Simulation summary

Al5NP3As in Imm2 by PET-OMat-S (machine-learned potential) (remark: without LO-TO splitting) => highest zone-center phonon frequency 516 cm⁻¹
SrPd4Si4 in I4/m, No. 87 by PET-OMat-S (machine-learned potential) (remark: without LO-TO splitting) => highest zone-center phonon frequency 380 cm⁻¹
Sr2AuN in P21/m, No. 11 by r2SCAN (remark: without LO-TO splitting) => highest zone-center phonon frequency 406 cm⁻¹
Fe2Al3 in I4/mmm, No. 139 by PBEsol (remark: without LO-TO splitting) => highest zone-center phonon frequency 402 cm⁻¹
Zn3Se2Te in I-4m2, No. 119 by MACE-MPA-0 (machine-learned potential) (remark: without LO-TO splitting) => highest zone-center phonon frequency 205 cm⁻¹
HfTi2C2N in P3m1 by PET-OMat-S (machine-learned potential) (remark: without LO-TO splitting) => highest zone-center phonon frequency 654 cm⁻¹
KHI2 in I4/mcm, No. 140 by PET-OMat-S (machine-learned potential) (remark: without LO-TO splitting) => highest zone-center phonon frequency 771 cm⁻¹
YZr5Zn6 in Immm, No. 71 by PBEsol (remark: without LO-TO splitting) => highest zone-center phonon frequency 229 cm⁻¹
InGa4Al in C2/m by PBEsol (remark: without LO-TO splitting) => highest zone-center phonon frequency 237 cm⁻¹
VPtB in Cmcm, No. 63 by SevenNet-0 (machine-learned potential) (remark: without LO-TO splitting) => highest zone-center phonon frequency 813 cm⁻¹
Nb4AuAlC2 in P-6m2, No. 187 by PBEsol (remark: without LO-TO splitting) => highest zone-center phonon frequency 657 cm⁻¹
Ta6V7 in R-3m, No. 166 by PET-OMat-S (machine-learned potential) (remark: without LO-TO splitting) => highest zone-center phonon frequency 332 cm⁻¹